DFT results

* TiN [No. 225], randomly distributed substitutional Mo on Ti sites, concentration 24% on the titanium sublattice, 12.0 per 100 sites overall: DFT-PBEsol shortest distance from Mo to the nearest Mo 2.60 Å, shortest distance from Mo to the nearest Ti 2.70 Å, shortest distance from Mo to the nearest N 2.07 Å, shortest distance from Ti to the nearest Ti 2.84 Å, shortest distance from Ti to the nearest N 1.98 Å, shortest distance from N to the nearest N 2.77 Å